1. NaCl-type tin(II) selenide, +2.25% (111) biaxial strain: HSE06 calculated band gap 0.0 eV [measured: unstrained SnSe (orthorhombic, Pnma): band gap = 0.9 eV]
2. rhombohedral Zn3InAlSe6 (R3, no. 146), +1.5% (0001) biaxial strain: MVS calculated band gap 2.5 eV
3. triclinic Ba2OHI (P-1, no. 2), P-1 chemical order, 43% hetero-pairs: PBEsol (remark: doubtful: it relaxed to a cell whose proportions differ from the given one's by over 8%) calculated band gap 2.9 eV
4. monoclinic C5H4O3 (P21/c, no. 14): rVV10 calculated band gap 3.3 eV
5. monoclinic LuScTl2Se4 (P2/m, no. 10): HSE06 calculated band gap 1.2 eV
6. tetragonal sodium hexafluorotantalate (P42/mcm, no. 132): optB88-vdW calculated band gap 6.4 eV
7. tetragonal Mn3Fe7Co2Pd2 (P4mm, no. 99), same cell size and shape as Mn3Fe7Pt2Pd2: HISS calculated band gap 0.0 eV
8. trigonal Ta3WTi2C6 (P-3m1, no. 164), [11-20] axis strained uniaxially by +0.5%: PBEsol+DMFT calculated band gap 0.0 eV
9. rhombohedral InGa3As3Sb (R3m, no. 160): HSE06 calculated band gap 0.0 eV
10. YGaGe (P63/mmc): sX-LDA calculated band gap 0.0 eV
11. tetragonal cadmium metaborate (I4/m, no. 87), under uniaxial strain of -3.6% in the [001] direction, other dimensions fixed: DD-RSH-CAM calculated band gap 6.1 eV
12. C46H44N6Se2 (P-1): HSE06+D3(BJ) calculated band gap 1.2 eV
13. trigonal B3AlNAs3 (P3m1, no. 156): HSE06 calculated band gap 0.0 eV
14. Ca2MgRh2 (Immm): BEEF-vdW calculated band gap 0.0 eV
15. tetragonal Ta8Co (I4/mmm, no. 139): HSE06 calculated band gap 0.0 eV
16. spinel zinc gallium oxide, [001] axis strained uniaxially by +1.6%: PBEsol+U calculated band gap 2.6 eV
17. tetragonal Sr3HfSnO7 (I4mm, no. 107): GW (G0W0@r2SCAN) calculated band gap 5.0 eV
18. tetragonal HfAg5 (P4/mmm, no. 123): HSE06 calculated band gap 0.0 eV
19. GdCu2 (Imma), +3% biaxial strain in the (001) plane: HSE06 calculated band gap 0.0 eV
20. rhombohedral Mg2Zn2S3Te (R3m, no. 160): r2SCAN calculated band gap 0.8 eV
21. Co2Te (Cmcm): HSE06 calculated band gap 0.0 eV
22. orthorhombic Ba4SrMgN2Bi2 (Cmmm, no. 65): HSE12 calculated band gap 0.4 eV
23. orthorhombic FePd3Cu (Cmcm, no. 63): TM calculated band gap 0.0 eV
24. B2 NiAl (Pm-3m): optB88-vdW calculated band gap 0.0 eV [measured: band gap = 0 eV (CsCl structure, metallic, no gap)]